Simulation summary

Q: What does r2SCAN+SOC give for LiBeSb in P63mc (remark: The undoped crystal's own electrons and holes change the coefficient by 10 μV/K or more up to 10¹⁸ per cm³ at 900 K, and the second set's often at heavier doping and lower temperature too. Those values hang on the gap, and on giving electrons and holes the same relaxation time. r2SCAN usually makes a gap too narrow. HSE06 gives these bands a gap of 1.12 eV)?
A: The intrinsic carrier conc. (T = 600 K) is 5.3e+15 cm⁻³ and the intrinsic carrier conc. (T = 900 K) is 2.3e+17 cm⁻³.

Q: What does PBEsol+SOC give for alpha-WB?
A: The Drude plasma frequency is 5.6 eV, the r.m.s. band velocity at the Fermi level is 0.64 ×10⁶ m/s, the total DOS at the Fermi level (both spins) is 0.30 per eV per atom, the electron-phonon coupling parameter λep is 0.46, the transport electron-phonon coupling constant is 0.51 and the median phonon energy weighted by α_tr²F(ω)/ω is 19 meV.

Task: estimate the r2SCAN+SOC result for hole carriers in half-Heusler BiNiDy (remark: The undoped crystal's own electrons and holes change the coefficient by 10 μV/K or more up to 10¹⁸ per cm³ at 300 K, up to 10¹⁹ at 600 K and up to 10²⁰ at 900 K, and the second set's often at heavier doping and lower temperature too. Those values, of which some even have their sign reversed, hang on the gap, and on giving electrons and holes the same relaxation time. In the DFT code and without spin-orbit coupling, HSE06 gives these bands a gap of 0.31 eV).
Answer: thermopower at 900 K for a doping level of 1e+18 cm⁻³ -13 μV/K, thermopower at 900 K for a doping level of 1e+19 cm⁻³ 20 μV/K, thermopower at 900 K for a doping level of 1e+20 cm⁻³ 163 μV/K and thermopower at 900 K for a doping level of 1e+21 cm⁻³ 83 μV/K

Task: estimate the DFT-r2SCAN result for CeMgNi4 in F-43m.
Answer: dν/dP of the highest-wavenumber mode 5.3 cm-1/GPa, Grüneisen constant of the highest-frequency vibration 2.36, minimum mode Grüneisen parameter for frequencies at or above 50 cm-1 0.2 and bulk modulus B 137 GPa

Q: What does DFT-r2SCAN give for BaLa2ZnO5 in I4/mcm (at 300 K)?
A: The lattice thermal conductivity is 2.5 W/m-K, the kL (no isotope scattering) is 2.5 W/m-K, the lattice thermal conductivity at a grain size of 100 nm is 2.1 W/m-K, the phonon thermal diffusivity is 1.1 mm²/s, the volumetric heat capacity at constant volume is 2.35 MJ/(m³ K) and the heat-capacity-weighted anharmonic linewidth (% of frequency) is 3.6.

Q: What does DFT-r2SCAN give for γ-BeLi2SiO4 (remark: signs depend on the cell's orientation)?
A: The piezoelectric stress coefficient e14 is 0.20 C m⁻², the piezoelectric stress coefficient e25 is 0.17 C m⁻² and the piezoelectric stress coefficient e36 is 0.08 C m⁻².

Q: What does DFT-r2SCAN give for Li4Ta3NbO12 in R3?
A: The specific heat c at room temperature is 0.451 kJ/(kg K).

Task: estimate the DFT-r2SCAN result for hexagonal Al3Sc in P6_3/mmc.
Answer: phonon energy at 50% accumulation of the 77 K electrical resistivity 15 meV

Task: estimate the r2SCAN+rVV10 result for monoclinic VBa2Se4 in P2_1/m (at 300 K).
Answer: κL along a 0.93 W/m-K, b-direction phonon thermal conductivity kph 1.1 W/m-K and lattice thermal conductivity κl in the c direction 1.1 W/m-K

Q: What does HSE06+SOC give for rhombohedral Zr3HfS8 in R-3m?
A: The Seebeck coefficient α at 900 K without doping is -207 μV/K.

Task: estimate the r2SCAN+rVV10 result for orthorhombic MgSrBaSbP in Cmc2_1.
Answer: nearest-neighbour bond length d(Mg–P) 2.63 angstrom, nearest-neighbour bond length d(Mg–Sb) 2.99 angstrom, nearest-neighbour bond length d(Sr–P) 2.99 angstrom and nearest-neighbour bond length d(Ba–P) 3.17 angstrom

Task: estimate the DFT-r2SCAN result for trigonal CoTe2 in P-3m1.
Answer: r.m.s. band velocity at the Fermi level 0.62 ×10⁶ m/s, ω_log 11 meV, coupling-weighted RMS phonon energy 15 meV, EPC constant λ × second moment of the phonon energy ⟨ω²⟩ 120 meV², phonon energy ħω where cumulative λ(ω) reaches λ/2 11 meV and highest phonon energy ħω_max 30 meV

Task: estimate the DFT-r2SCAN result for trigonal InGeIrO6 in P-31c.
Answer: r.m.s. amplitude of thermal vibration of O along the c-axis at T = 298 K 0.075 angstrom and rms vibrational amplitude of oxygen in a direction perpendicular to c at 298 K 0.070 angstrom

Q: What does r2SCAN+U give for orthorhombic VTmO3 (at 600 K)?
A: The 50% thermal conductivity accumulation frequency at 100 nm grain size is 70 1/cm and the 90% thermal conductivity accumulation frequency at 100 nm grain size is 360 1/cm.

Task: estimate the DFT-r2SCAN result for scheelite-type MoCaO4 in I4_1/a.
Answer: highest polar LO phonon frequency 916 1/cm

Q: What does r2SCAN+SOC give for n-type carriers in tetragonal MoZnSr2O6 in I4/m?
A: The thermopower at room temperature for a doping level of 1e+18 cm⁻³ is -660 μV/K, the thermopower at room temperature for a doping level of 1e+19 cm⁻³ is -463 μV/K, the thermopower at room temperature for a doping level of 1e+20 cm⁻³ is -270 μV/K and the thermopower at room temperature for a doping level of 1e+21 cm⁻³ is -112 μV/K.